With HSE06 ΔSCF on r²SCAN+rVV10 geometries, we obtain for a C atom (in C2H7NOSb; bonded to 3 H and N; C-N 1.47 Å) of the adsorbed product of the step O-Sb(NMe2)2* + H2O → O-Sb(NMe2)(OH)* + HNMe2 (earlier: Sb(NMe2)3 binds at O-H and loses NMe2 as HNMe2) on SiO2(101) (α-cristobalite, single SiOH: 4.9 nm⁻²) (adsorption density 0.61 nm⁻²) (remark: its lab check passed, but had no case like this; the product may have lower forms; less sure, as electrons probably drifted into a level that the hole pulls down) a C 1s binding energy (referenced to the vacuum level of the adsorbate-free surface, calibrated to one measured line) of 291.90 eV.
With r²SCAN on r²SCAN+rVV10 geometries, we obtain for an F atom (bonded to Si, and to Ti of the surface; one of 2 alike) of intact adsorbed SiF4 on bare anatase-phase TiO2 (101) substrate (adsorption density 0.86 nm⁻²) (remark: at best metastable, as a reacted form is lower) a Bader charge on F in the ground state of -0.81 e, a Q_Bader of F (final state, incl. core-hole charge) of -0.03 e and an extra electrons in the adsorbate's Bader volumes with the core hole relative to the ground state (overestimate of charge transfer) of 0.17.
With ωB97M-V//ωB97X-D3(BJ), we obtain for gaseous Cu(nacnac)(NCMe) (name: (acetonitrile)(N,N'-dimethyl-2,4-pentanediiminato)copper) (remark: not checked against measurements; the ion is at best metastable) a vertical electron detachment energy of the anion of 1.57 eV.
Calculations on the etch step (*Si)2SiF2 + Cl2(g) → (*Si)SiClF2 + *SiCl (Cl2 breaking the Si-Si back bond; once the site has reacted with 1 F2) on Si(100)-(2×1):F with one F per dimer atom (1.18 nm² surface cell) with rev-vdW-DF2//r²SCAN+rVV10 (remark: not checked against measurements) yield a ΔE_ads prior to reaction (< 0 when bound) of -0.21 eV and a reaction energy at the most favourable site found (product relative to separated reactants) of -2.57 eV.
With HSE06 hybrid DFT, we obtain for the Mg_Hf-C_O associate in monoclinic HfO2 [No. 14] (charge +1, spin 1/2, on the O site with 3 Hf at a mean 2.08 Å, about C1 symmetry, nucleus: C with 2 O at 1.41 to 1.43 Å, 1 Mg at 2.16 Å and 2 Hf at 2.40 to 2.66 Å, part of the defect and with the most spin) a ¹³C Fermi contact term a of 87.7 MHz, an anisotropic ¹³C HFC A_aniso (A∥ = A_iso + 2A_aniso) of 68.0 MHz, a Voronoi spin population of the atom of 0.598 electrons, a N_s↑ − N_s↓ in the atom's PAW sphere of 0.024 electrons and a N_p↑ − N_p↓ in the atom's PAW sphere of 0.337 electrons.
Calculations on Y diffusion by exchange with a vacancy in NbB2 [No. 191] (substituting for Nb, as a complex with a vacant Nb site) with optB86b-vdW on r²SCAN geometries (remark: not checked against measurements; activation energies built on it missed their lab check) yield a migration energy in the (001) plane of 5.98 eV, an upper-bound activation energy for migration in three dimensions of 9.80 eV and a maximum saddle-point energy of the dopant-moving jumps, with the lowest dopant–vacancy pair as zero of 5.31 eV.
Calculations on O adsorbed on Al/Ru-terminated RuAl(110) (1.3 × 10¹⁴ O atoms/cm², lowest-energy position) with r²SCAN+rVV10 on rescaled rev-vdW-DF2 geometries (remark: the same calculation in rev-vdW-DF2 missed its lab check on pure metals; the slab may have a lower magnetic state) yield a ΔE_O = E(O*) − E(*) − [E(H2O, gas) − E(H2, gas)] of -0.86 eV.
With LAK on r²SCAN geometries, we obtain for an O atom (bonded to 3 Ga; 2.33 Å from the defect) at an O vacancy (charge +2; the missing O was bonded to 3 Ga; nearest metals Ga at 1.9 Å, Ga at 2.4 Å, Ga at 2.7 Å, Ga at 3.0 Å and Ga at 3.2 Å) in amorphous Ga2O3 (remark: such values missed their lab check; a learned potential made the glass) a nuclear quadrupole coupling constant C_Q of ¹⁷O of 5.56 MHz.
With transition-state theory with Eckart tunneling on ωB97M-V//ωB97X-D3(BJ), we obtain for the gas-phase oxidative-addition pathway from RhH(CO)3 + PH3 to RhH2(PH2)(CO)3 (remark: this method missed its lab check on rates; may be far slower at low pressure) a common logarithm of the limiting high-pressure reaction probability per collision at 100 °C of -5.5, a common logarithm of the limiting high-pressure reaction probability per collision at 200 °C of -5.3, a common logarithm of the limiting high-pressure reaction probability per collision at 300 °C of -5.1 and a common logarithm of the limiting high-pressure reaction probability per collision at 400 °C of -5.0.
With HSE06 hybrid DFT, we obtain for a Zn_Y center in cubic Y2O3 [No. 206] (charge 0, spin 1/2, on the Y site with 6 O at a mean 2.28 Å, about C1 symmetry, nucleus: Y with 6 O at 2.22 to 2.33 Å, 2.33 Å from the atom with the most spin) (remark: a lower, rearranged state exists) a Voronoi spin population of the atom of -0.007 electrons, a N_s↑ − N_s↓ in the atom's PAW sphere of -0.001 electrons, a N_p↑ − N_p↓ in the atom's PAW sphere of -0.005 electrons and a d-projected spin magnetization within the atom's PAW sphere of -0.008 electrons.
Calculations on one additional C atom incorporated in an amorphous W36Si14N50 matrix (in one cell, at the most stable site, with nearby atoms Si 1.88, W 2.07, W 2.16, W 2.16, W 2.26 Å away) with r2SCAN meta-GGA (remark: a most stable site has a host atom moved to another place, and a lower one may have been missed; a learned potential made the glass) yield a vibrational frequency ν_min of C (lowest of 3 modes, fixed host) of 544 cm⁻¹, a vibrational wavenumber of C in the frozen host (intermediate of three modes) of 580 cm⁻¹ and a wavenumber of the highest of three localised carbon modes in a rigid host of 786 cm⁻¹.
Calculations on OH⁻-mediated Si–N bond scission in the SiCN model cluster SiF3-NHSi(CH3)3 in water (3 additional explicit H₂O, etchant at 1 mol L⁻¹, associative reaction path) with PBE0-D3(BJ)/SMD//B3LYP-D4 (remark: this method missed its lab check) yield a ΔG(isolated reactants → Si–N cleavage TS4) at 25 °C of -18.2 kJ mol⁻¹ and a ΔG of the product complex vs. separated reactants (25 °C) of -77.7 kJ mol⁻¹.
With HSE06 ΔSCF on r²SCAN+rVV10 geometries, we obtain for a surface Zn atom (bonded to 3 O, and to Cl of the adsorbate; 1.5 Å below the adsorbate-free surface's top heavy atom) beside intact adsorbed SiH2Cl2 on hydroxyl-covered wurtzite-type ZnO(0001) bearing 5.6 bridge-bonded OH groups per square nanometer (adsorption density 0.92 nm⁻²) (remark: its lab check passed, but had no case like this; the slab has an unscreened polarization field; the slab's own field lowers the top's lines by roughly 0.2 eV against the substrate's; at best metastable, as a reacted form is lower; a bond of the surface opens) a Zn 2p3/2 core-level shift with respect to the substrate line of 0.49 eV.
With LAK on r²SCAN geometries, we obtain for an O atom (bonded to 2 In and 2 Zn; 3.23 Å from the defect) at interstitial H (charge -1; as H on metal; nearest metals Zn at 1.6 Å, In at 2.2 Å, Zn at 2.4 Å, In at 3.1 Å and Zn at 3.1 Å) in amorphous ternary oxide containing indium and zinc in a mole ratio of 1 to 2 (remark: such values missed their lab check; a learned potential made the glass; usually not the lowest form at this charge) a nuclear quadrupole coupling constant C_Q of ¹⁷O of 2.47 MHz.
With LAK on r²SCAN geometries, we obtain for a Ga atom (bonded to 4 O; 3.04 Å from the defect) at an O vacancy with one H 2.8 Å away (charge -1; as H on metal; the missing O was bonded to 2 Ga and 1 Zn; the metals nearest to the vacant site are Ga at 1.5 Å, Zn at 1.9 Å, Ga at 2.1 Å, Zn at 3.3 Å and Ga at 3.4 Å) in amorphous ternary oxide containing gallium and zinc in a mole ratio of 1 to 1 (remark: such values missed their lab check; a learned potential made the glass; metals trap two of the electrons) a C_Q(⁷¹Ga) of 22.9 MHz.
Calculations on the reaction Se-Se + HCl → Se-Cl + H-Se of one molecule with one Se-Se bond in amorphous GeSe2 network (typical single bond, r = 2.35 Å, attacked Se (1 Se, 1 Ge), leaving Se (1 Se, 1 Ge, 96° to the bond)) with rev-vdW-DF2 on r²SCAN+rVV10 geometries (remark: the same calculation in r2SCAN+rVV10 missed its lab check on reaction energies; a learned potential made the glass; the attacked bond doesn't fully break) yield an energy of the product minus that of the free molecule plus the empty glass of 0.34 eV.
Calculations on a Cr_i center in cubic Dy2O3 with r2SCAN meta-GGA (remark: a lower state may be missing; 4f moments left out) yield a number of unpaired electrons in the +5 charge state of 1, a number of unpaired electrons in the +4 charge state of 2, a number of unpaired electrons in the +3 charge state of 3, a number of unpaired electrons in the +2 charge state of 4, a number of unpaired electrons in the +1 charge state of 1 and an on-site magnetic moment of Cr in the +5 charge state, integrated over the PAW sphere of 0.93 μ_B.
With r2SCAN meta-GGA, we obtain for Ir diffusion by exchange with a vacancy in Zr [No. 194] (substituting for Zr, as a complex with a vacant Zr site) (remark: not checked against measurements) a migration energy in the (001) plane of 1.02 eV, an upper-bound activation energy for migration in three dimensions of 1.20 eV, a maximum saddle-point energy of the dopant-moving jumps, with the lowest dopant–vacancy pair as zero of 1.02 eV and an impurity–vacancy binding energy (positive if attractive) of 0.24 eV.
Calculations on dissociation of adsorbed C2H2 into 2 CH* on Al/Co-terminated CoAl(110) precovered with 4.4 CO nm⁻² (surface cell area 0.91 nm²) with optB88-vdW//rev-vdW-DF2 (remark: the same calculation in rev-vdW-DF2 missed its lab check on clean surfaces' barriers) yield a reaction barrier measured from the adsorbed reactant of 1.76 eV, an activation barrier for the back reaction starting from separately adsorbed products of 1.01 eV and an E_TS(covered) − E_TS(clean), both relative to the gas phase of 0.23 eV.
With ωB97X-D3(BJ), we obtain for the product complex of the gas-phase ligand exchange TaH2Br3 + AlH3 → TaH3Br2 + AlH2Br (singlet) a ΔS with respect to the free reactants at 298 K and 1 bar of -146.7 J/(mol K), a Ta–Al bond length (additional bond between the reactants) of 2.75 angstrom, a Ta-Al Mayer bond order (extra bond between the reactants) of 0.49, a Ta–H bond length (additional bond between the reactants) of 1.88 angstrom, a Ta-H Mayer bond order (extra bond between the reactants) of 0.50 and a total Hirshfeld charge of the reactant 1 fragment of -0.06 e.
With PBE0-D3(BJ)/SMD//B3LYP-D4, we obtain for breaking of the Ge-H bond of GeH3-H by OH⁻ ions accompanied by N(CH3)4⁺ in aqueous solution (with 3 extra water molecules treated explicitly, 1 mol L⁻¹ preassembled etchant, via an associative pathway) (remark: this method missed its lab check; rough, as its top isn't a saddle; ωB97M-V's barriers for Ge and SiGe are far above those from measured etch rates) a largest free energy barrier at 25 °C measured from the reactants or any preceding minimum of 114.2 kJ mol⁻¹ and a base-10 logarithm of the per-bond Eyring rate in s⁻¹ at 25 °C and a pre-associated etchant concentration of 1 mol L⁻¹ of -7.2.
Calculations on the V_Ca-Cl_i associate in CaSi2 [No. 166] with PBEsol + defect scattering theory (remark: not checked against measurements) yield a direction-averaged residual resistivity per atomic percent in the dilute limit of 56.1 μΩ cm per at.%.
Calculations on a near-interface P–H complex (P on the Si site) in SiO2/Si(001) (in the silicon, 7.8 Å away from interface 1) with r2SCAN meta-GGA (remark: one site in one model; the passivant doesn't stay bonded at the defect; not checked against measurements) yield an energy change on passivation, with atoms exchanged with H2 molecules and the Fermi level at the centre of the silicon band gap (negative if energy is released) of 1.14 eV.
Calculations on a shorted capacitor of wurtzite Al0.67Sc0.33N (0001) between Ru(0001) electrodes (8 cation planes thick, ordered alloy with zigzag chains of the rarer cation, hcp Ru strained to fit the film, abrupt single-domain model, with 1 N added for each outermost cation at its top interface, at the bottom electrode) with LDA on r²SCAN+rVV10 geometries (remark: the same calculation in r2SCAN+rVV10 missed its lab check; includes any change in the interface's bonding) yield a change in electron barrier height on polarisation reversal (pointing away from the electrode minus towards it) of -0.04 eV.
With rev-vdW-DF2, we obtain for the sublimation Hf2(C6H15NSi)2(NMe2)4(s) → Hf2(C6H15NSi)2(NMe2)4(g) (C6H15NSi has SMILES CC(C)(C)[Si](C)(C)[N-2]) (crystalline molecular solid, P21/c symmetry, primitive-cell Z = 2) (remark: this method missed its lab check on differences between like compounds; probably too high, as the crystal has no thermal expansion or disorder) a ΔS_subl (T = 298 K, P = 1 bar) of 293 J/(mol K).
With r²SCAN+rVV10, we obtain for a surface W atom (bonded to H and 10 W, and to C of the adsorbate; level with the adsorbate-free surface's top heavy atom) beside the adsorbed product of the step Me* → CH2* + H* (earlier: Me is adsorbed alone) on adsorbate-free W (110) facet (adsorption density 0.88 nm⁻²) (remark: the product may have lower forms) a bond distance R(W–H) of 1.99 angstrom, a shortest W–W bond length of 2.71 angstrom, a longest W–W bond length of 3.24 angstrom and a W–C(ads) bond length of 2.20 angstrom.
Calculations on Ge–Ge scission by F⁻ in aqueous media (germanium modeled as the Ge(OH)2F–GeH3 cluster) (3 additional explicit H₂O, etchant at 1 mol L⁻¹, associative reaction path) with ωB97M-V/SMD//B3LYP-D4 (remark: this method missed its lab check) yield a free energy of the pre-reaction complex with respect to the isolated reactants at 25 °C of 13.6 kJ mol⁻¹, a ΔG at 25 °C from the separated reactants to the first transition state (Ge–O bond formation with hydrogen transfer) of 109.6 kJ mol⁻¹, a relative free energy ΔG of the adduct IM1 at 25 °C (separated reactants taken as zero) of 34.9 kJ mol⁻¹, a free energy of the second transition state (formation of the Ge–F bond) relative to the isolated reactants at 25 °C of 108.7 kJ mol⁻¹, a free energy of intermediate 2 (an adduct) with respect to the isolated reactants at 25 °C of 58.7 kJ mol⁻¹ and a G(TS3) − G(separated reactants), Ge–Ge breaks, 25 °C of 140.2 kJ mol⁻¹.
With HSE06 on r²SCAN geometries, we obtain for the 4H polytype of SiC (P6₃mc) with titanium substituted for 2.78% of its silicon atoms (1.3×10²¹ dopants per cm³) (periodically repeated neutral dopants, k site coordinated by 4 C, r2SCAN lattice constants of the pristine host, site symmetry 3m, no SOC) (remark: this method missed its lab check; another form is close in energy, and other methods may prefer it; other states lie between the host-like edges) a computed dopant-induced band-gap change ΔE_g between host-derived band edges of 0.010 eV.
With r2SCAN meta-GGA, we obtain for an O atom (bonded to 2 In and 1 Ga; 3.78 Å from the defect) at interstitial H (charge -1; as H on metal; nearest metals In at 1.9 Å, In at 1.9 Å, Zn at 2.3 Å, In at 2.7 Å and Ga at 3.3 Å) in amorphous oxide with a metal composition of In:Ga:Zn = 3:2:1 (remark: such values missed their lab check; a learned potential made the glass; usually not the lowest form at this charge) a nuclear quadrupole coupling constant C_Q of ¹⁷O of 5.88 MHz and a η (EFG) of 0.24.
Calculations on Os migration by the vacancy mechanism in TiC [Fm-3m] (on C's site, paired with a vacancy of C, rich limits set by the pure elements or spontaneous vacancies, ignoring other compounds) with PBEsol on r²SCAN geometries (remark: the same calculation in r2SCAN missed its lab check; an upper bound; diffusion in real samples may be far faster) yield an E_a for diffusion, equilibrium c_v, Ti-rich of 0.99 eV and an E_a for diffusion, equilibrium c_v, C-rich of 1.66 eV.
Calculations on a Ni_Mg center in rock-salt MgO (charge +1, spin 1/2, about D4h symmetry, nucleus: O with 1 Ni at 1.95 Å and 5 Mg at 2.11 to 2.31 Å, 1.95 Å from the atom with the most spin, mean of 4 alike) with r²SCAN on HSE06 geometries (remark: in a test radical the isotropic part was over 25% off the all-electron value) yield an a_iso(¹⁷O) of -8.30 MHz and an anisotropic part b of the ¹⁷O hyperfine interaction (A∥ = a_iso + 2b) of 2.02 MHz.
With r²SCAN on r²SCAN+rVV10 geometries, we obtain for a B atom (bonded to 3 Cl, and to O of the surface) of intact adsorbed BCl3 on hydroxylated monoclinic ZrO2(-111), with 4.5 bridging OH per nm² (coverage 0.75 per nm²) (remark: a bond of the surface opens) a Bader charge on B in the ground state of 2.13 e, a Q_Bader of B (final state, incl. core-hole charge) of 1.05 e and an extra electrons in the adsorbate's Bader volumes with the core hole relative to the ground state (overestimate of charge transfer) of 0.50.